InHfS2 [P63/mmc, hexagonal]
functional: rev-vdW-DF2
density: 6.81 g/cm³
energy above competing phases: 67 meV/atom
states at Fermi level: 0.57 per eV per atom

ScVC2 [Pnma, orthorhombic]
functional: r2SCAN
density: 4.57 g/cm³
energy above competing phases: 94 meV/atom
cohesive energy: 6.54 eV/atom
states at Fermi level: 0.30 per eV per atom

ReRuOsB6 [Ama2, orthorhombic]
functional: HSE06
density: 11.31 g/cm³
energy above competing phases: 12 meV/atom

SiSe [Cmc21, orthorhombic]
functional: r2SCAN+D4
density: 3.61 g/cm³
energy above competing phases: 48 meV/atom

HgGe5Si2SbAs [C2]
functional: r2SCAN
density: 5.08 g/cm³
energy above competing phases: 101 meV/atom
cohesive energy: 3.39 eV/atom

CuGe3Si [R-3m, rhombohedral]
functional: r2SCAN
density: 5.20 g/cm³
energy above competing phases: 29 meV/atom
cohesive energy: 4.03 eV/atom
states at Fermi level: 0.08 per eV per atom

BaSn4 [Cmcm, orthorhombic]
functional: r2SCAN
density: 6.63 g/cm³
energy above competing phases: 97 meV/atom
cohesive energy: 3.34 eV/atom
states at Fermi level: 0.49 per eV per atom

CsSrH3 [Pm-3m, cubic]
functional: r2SCAN+rVV10
density: 3.30 g/cm³
energy above competing phases: 30 meV/atom
cohesive energy: 2.45 eV/atom

Ga2MoO6 [P42/mnm, tetragonal]
functional: r2SCAN
density: 5.93 g/cm³
energy above competing phases: 72 meV/atom
cohesive energy: 5.16 eV/atom

CuPSe [Pnma]
functional: r2SCAN
density: 4.97 g/cm³
energy above competing phases: 6 meV/atom
cohesive energy: 3.45 eV/atom
states at Fermi level: 0.18 per eV per atom

LaBi2Te4I [R3m, rhombohedral]
functional: optB86b-vdW
density: 6.58 g/cm³

BeGeN2 [I-42d, tetragonal]
functional: r2SCAN
density: 4.95 g/cm³
energy above competing phases: -158 meV/atom
cohesive energy: 5.07 eV/atom

TeO2 [P-3m1]
functional: r2SCAN
density: 5.65 g/cm³
energy above competing phases: 604 meV/atom
cohesive energy: 3.10 eV/atom
observed: TeO2 (P41212): cohesive energy = 241.8 kcal/mol; TeO2 (tetragonal 422, P41212): density = 5990 kg/m³

Ba8PtHf7O24 [P-3m1, trigonal]
functional: r2SCAN+rVV10
density: 8.28 g/cm³
cohesive energy: 6.94 eV/atom

cubic perovskite SrGeO3
functional: r2SCAN+rVV10
density: 6.34 g/cm³
cohesive energy: 5.44 eV/atom
observed: SrGeO3 (triclinic, P-1): density = 4.47 g/cm³ (direct density measurement)

Ca2ReC2 [Pnma, orthorhombic]
functional: PBEsol
density: 5.54 g/cm³
states at Fermi level: 0.25 per eV per atom

Pt3TeSe3 [R3m]
functional: vdW-DF3-opt2
density: 10.79 g/cm³
energy above competing phases: 16 meV/atom
states at Fermi level: 0.34 per eV per atom

YRhO3 [Pnma, orthorhombic]
functional: r2SCAN
density: 6.98 g/cm³
energy above competing phases: -43 meV/atom
cohesive energy: 6.04 eV/atom

half-Heusler TiNiSb
functional: LDA
density: 7.71 g/cm³
energy above competing phases: 50 meV/atom
states at Fermi level: 1.07 per eV per atom

LiBC [P63/mmc, hexagonal]
functional: r2SCAN+rVV10
density: 2.18 g/cm³
energy above competing phases: -88 meV/atom
cohesive energy: 5.66 eV/atom

Ag2CdSnSe3S [Cm, monoclinic]
functional: r2SCAN+rVV10
density: 5.58 g/cm³
energy above competing phases: 18 meV/atom
cohesive energy: 3.18 eV/atom

Hf2C [R-3m, rhombohedral]
functional: r2SCAN+D4
density: 12.56 g/cm³
states at Fermi level: 0.646 per eV per atom

BiMnTiO5 [Pbam, orthorhombic]
functional: r2SCAN+U
density: 6.63 g/cm³

BiO2 [P63/mmc, hexagonal], ISPIN = 1
functional: r2SCAN
density: 3.69 g/cm³
cohesive energy: 3.35 eV/atom
states at Fermi level: 0.017 per eV per atom

FeNbO4 [P212121, orthorhombic]
functional: r2SCAN+U
density: 5.35 g/cm³

SrLaTiN3 [P4/nmm, tetragonal]
functional: r2SCAN
density: 5.49 g/cm³
energy above competing phases: 28 meV/atom
cohesive energy: 5.70 eV/atom

Cs2SrSiSe4 [P21/c, monoclinic]
functional: r2SCAN
density: 4.27 g/cm³
energy above competing phases: 5 meV/atom
cohesive energy: 3.72 eV/atom

AlSi31C28N4 [P-43m, cubic]
functional: r2SCAN
density: 3.28 g/cm³
cohesive energy: 6.31 eV/atom
states at Fermi level: 0.076 per eV per atom

Cu3Si2 [R-3m, rhombohedral]
functional: r2SCAN
density: 6.72 g/cm³
energy above competing phases: 187 meV/atom
cohesive energy: 4.08 eV/atom
states at Fermi level: 0.26 per eV per atom

Hf3TaC4 [R-3m, rhombohedral]
functional: r2SCAN
density: 13.11 g/cm³
energy above competing phases: 10 meV/atom
cohesive energy: 8.20 eV/atom
states at Fermi level: 0.20 per eV per atom

MgNiO3 [R-3, rhombohedral]
functional: r2SCAN+rVV10
density: 4.73 g/cm³
energy above competing phases: 11 meV/atom
cohesive energy: 4.84 eV/atom

BaSF [P4/nmm, tetragonal]
functional: r2SCAN
density: 4.25 g/cm³
energy above competing phases: 284 meV/atom
cohesive energy: 4.60 eV/atom
states at Fermi level: 0.21 per eV per atom